trigonal Ti2AgAl3 (space group P3m1, #156), neutral antisite Al on the Ag sublattice (Al_{Ag}), pure-element reservoirs, 24-atom supercell / PET-MAD-S 1.6 (machine-learned potential) / E_f 0.21 eV
MnNi4Ge, thin (100)-oriented layer, ≈11-Å-thick layer with the outermost Ni substituted by Fe, indices in the ordered crystal's lattice basis / DFT (r2SCAN) / N(E) within ~0.2 eV of E_F 0.796 states/eV per atom / spin polarization P close to the Fermi level -41.77 % / maximum atom-resolved spin moment 3.557 μB
tetragonal BiOCl, two-dimensional crystal, number of layers: 2 / DFT (LDA) / electron affinity (EA) 5.15 eV
cubic Co4AgSe8 (space group F-43m, #216), (0 0 1) slab, thickness t = 10.0 Å / r²SCAN+rVV10 / N(E) within ~0.2 eV of E_F 0.544 states/eV per atom
tetragonal Ca2MgPt4Si3 (space group P-4m2, #115) / DFT (r2SCAN) / N(E) within ~0.4 eV of E_F 0.481 states/eV per atom
cubic VMn2Co (space group Fm-3m, #225), (1 1 0) slab, thickness t = 4.0 Å / DFT (r2SCAN) (remark: doubtful: two programs disagree under PBEsol) / N(E) within ~0.2 eV of E_F 0.524 states/eV per atom
monoclinic MgCd2Zn3O6 (space group Pm, #6), neutral interstitial H (H_{i}), 24-atom supercell / r²SCAN+D3(BJ) / calculated maximum gap around the Fermi energy 0.634 eV / calculated energy separation between the highest filled and lowest empty states 0.000 eV
CsYCdBr6 (space group P312), neutral Li interstitial, 27-atom cell, from the pure elements / DFT (LDA) (remark: doubtful: it includes the strain energy of another functional's geometry) / E_f -0.75 eV